DFT results

Formula, Case, Functional, Remark, Result
interstitial H near the interface of GeO2 on Ge(001), "0.3 Å into the amorphous GeO2 from interface 2, bonded to 1 O at charge +1, bonded to 1 Ge at charge -1", HSE, one site in one model; a metastable level; its rebonding leaves an atom further out short of a bond; this method missed its lab check, "ε(0/-1) − E_VBM, Ge 0.36 eV; Ec − E(0/-1), Ge 0.30 eV; E(0/-1) − EV, with EV of amorphous GeO2 3.54 eV; (0/-1) charge transition level below the CBM of amorphous GeO2 1.65 eV"
interstitial H near the interface of pseudomorphic Ge on Si(001), "0.0 Å into the Si from interface 1, bonded to 1 Ge + 1 Si at charge +1, bonded to 1 Si at charge -1", HSE, one site in one model; one charge is only metastable; this method missed its lab check, "ε(+1/-1) − E_VBM, Ge -0.10 eV; Ec − E(+1/-1), Ge 0.55 eV; ε(+1/-1) − E_VBM, Si 0.86 eV; Ec − E(+1/-1), Si 0.26 eV; ε(0/-1) − E_VBM, Ge -0.33 eV; Ec − E(0/-1), Ge 0.78 eV"
a Ge vacancy near the interface of SiO2 on Ge(001), "7.7 Å into the Ge from interface 1, at a site bonded to 4 Ge", TASK, one site in one model; not converged with the cell's size; the same calculation in HSE06 missed its lab check, "ε(-1/-2) − E_VBM, Ge 0.16 eV; ε(-2/-3) − E_VBM, Ge 0.64 eV"